Computed values

Calculations on tetragonal TiNb₂Mn₃ (P4/mmm) with rVV10+SOC yield a calculated band gap of 0.0 eV.
Calculations on alpha-krypton difluoride (I4/mmm) (pressurized to 4 GPa) with HSE06+D3 yield a calculated band gap of 5.1 eV.
With r²SCAN+rVV10+SOC, we obtain for MgSbO2F (P21/m) (-2% uniaxial strain along [001]) a calculated band gap of 3.7 eV.
With DFT-HSE06, we obtain for tetragonal TaAgNiCu (I4̄m2) a calculated band gap of 0.0 eV.
With DFT-PBEsol, we obtain for L12 TiCo3 (Pm-3m) (-1.2% biaxial strain in the (110) plane) a calculated band gap of 0.0 eV.
With PBEsol+DMFT, we obtain for orthorhombic VWO₅ (Amm2) a calculated band gap of 0.0 eV.
Calculations on orthorhombic Ag₂HgSnS₂Te₂ (Fmm2) with rVV10 yield a calculated band gap of 0.0 eV.
Calculations on monoclinic Cs₂HgPo₂ (C2/m) (ε_[001] = +1%, uniaxial) with B1WC yield a calculated band gap of 1.6 eV.
Calculations on orthorhombic CsTlInNbTe₄ (I222) with DFT-HSE06 yield a calculated band gap of 1.8 eV.
Calculations on hexagonal Ti₂PtCuIn₂ (P6̄m2) with DFT-HSE06 yield a calculated band gap of 0.0 eV.
Calculations on orthorhombic Zn₂N (Pnnm) with HSEsol yield a calculated band gap of 0.0 eV.
With r²SCAN+D3(BJ), we obtain for trigonal ordered GaTe₀.₅S₀.₅ (P3̄m1) a calculated band gap of 1.2 eV.
With DFT-HSE06, we obtain for cubic Ba₂LaVO₆ (Fm3̄m) a calculated band gap of 3.0 eV.
Calculations on hexagonal TaCuGe (P6₃/mmc) with HISS yield a calculated band gap of 0.0 eV.
Calculations on SrSiTeO6 (P-6c2) with DFT (LDA) yield a calculated band gap of 3.4 eV.
With DFT-HSE06, we obtain for tetragonal dimanganese boride (Mn₂B) (I4/mcm) (under biaxial strain of +2% in the (100) plane) a calculated band gap of 0.0 eV. As measured, unstrained Mn2B (phase not stated) has a band gap of 0 eV (a metal, no gap).